Computed values

Rh-In compound Rh₂In₅ in No. 12; r2SCAN; Bader volume averaged over Rh sites: 20.5 Å^3; Bader volume averaged over In sites: 20.3 Å^3
Fe4Al3 in I4/mmm; r2SCAN; Bader volume averaged over Fe sites: 15.1 Å^3; Bader volume averaged over Al sites: 9.6 Å^3
rubidium gadolinium oxide (Rb₅GdO₄) in No. 59; r2SCAN+rVV10; Bader volume averaged over Rb sites: 27.5 Å^3; Bader volume averaged over Gd sites: 19.4 Å^3; Bader volume averaged over O sites: 21.4 Å^3
Sr-Rh-Al compound SrRhAl₄ in No. 51; r2SCAN; Bader volume averaged over Sr sites: 19.3 Å^3; Bader volume averaged over Rh sites: 37.4 Å^3; Bader volume averaged over Al sites: 15.5 Å^3
cesium protactinium uranium oxide (CsPaUO₆) in No. 74; r2SCAN; Bader volume averaged over Cs sites: 42.3 Å^3; Bader volume averaged over Pa sites: 15.9 Å^3; Bader volume averaged over U sites: 14.3 Å^3; Bader volume averaged over O sites: 17.5 Å^3
calcium rhodium silicide (Ca₂Rh₅Si₄) in No. 69; r2SCAN; Bader volume averaged over Ca sites: 13.6 Å^3; Bader volume averaged over Rh sites: 21.1 Å^3; Bader volume averaged over Si sites: 13.6 Å^3
Rh-Pd-Cu compound RhPd₂Cu₅ in No. 139; r2SCAN; Bader volume averaged over Rh sites: 15.4 Å^3; Bader volume averaged over Pd sites: 15.6 Å^3; Bader volume averaged over Cu sites: 11.0 Å^3
La-In-Ga compound La₈In₂Ga in No. 71; r2SCAN; Bader volume averaged over La sites: 30.6 Å^3; Bader volume averaged over In sites: 39.6 Å^3; Bader volume averaged over Ga sites: 35.5 Å^3